Simulation summary

Task: estimate the r2SCAN result for the Si(C)–V(C) center in 4H-CSi (P6₃mc) (4H polytype, +2 charge state, C site with 4 Si neighbors at 1.89 Å) (remark: leaves out electrons in basins with no nucleus).
Answer: Bader charge of Si (one atom 1.3 Å from the defect's centre) 0.88 e, Bader charge of Si (one atom 1.5 Å from the defect's centre) 1.41 e, Bader charge of Si (one atom 2.6 Å from the defect's centre) 2.39 e, Bader charge of Si (mean over 2 atoms 2.7 Å from the defect's centre, the lower in value of 2 sorts there) 2.50 e, Bader charge of Si (one atom 2.7 Å from the defect's centre, the higher in value of 2 sorts there) 2.53 e and Bader charge of C (mean over 2 atoms 2.7 Å from the defect's centre) -2.69 e

Q: What does PBEsol on HSE06 geometries give for P(N) in wurtzite AlN (P6₃mc) (charge +3, spin 1/2, about C1 symmetry, nucleus: Al with 3 N at 1.83 to 1.86 Å and 1 P at 2.49 Å, 2.49 Å from the atom with the most spin) (remark: a lower, rearranged state exists; the isotropic part lacks core polarization)?
A: The isotropic ²⁷Al hyperfine coupling a is 7.00 MHz and the axial ²⁷Al hyperfine coupling b (A∥ = a + 2b) is 5.86 MHz.

Q: What does ωB97X-D3(BJ) give for the gas-phase reaction Hf(CH3O)3Cp + Si(NH2)4 → Hf(CH3O)3(NH2) + Si(NH2)3(cyclo[CHCHCHCHCH]) (second reactant: a molecular model of an amino group; surface modeled: silicon nitride) (remark: another of the model's groups binds in the highest saddle, which may lie too low)?
A: The transition-state entropy at 298 K and 1 bar (relative to the separated reactants, singlet path, step 1 of 2) is -215.8 J/(mol K) and the zero-point contribution to the transition-state enthalpy (relative to the separated reactants, singlet path, step 1 of 2) is 8.4 kJ/mol.

Task: estimate the HISS result for a-InGaZnO₄ (cooled at 3 K/ps) with interstitial O (peroxide site, bond lengths at q = 0: O(1)–Ga 1.93 Å, O(1)–Ga 1.94 Å, O(2)–In 2.25 Å, O(2)–Zn 2.38 Å) (remark: a learned potential made the glass; not checked against measurements, and a related check on crystals missed; a single hole may be bound too weakly; one site in one model).
Answer: effective correlation energy U -0.72 eV